Calculations on the silicon interstitial in zinc-blende InAs (charge state +2) with PBEsol (remark: the host's gap nearly or wholly closes in this functional) yield a force constant k of the Si–As stretch (4 nearest As atoms) of 1.9 eV/Å² and a force constant k of the Si–In stretch (6 nearest In atoms) of 1.7 eV/Å².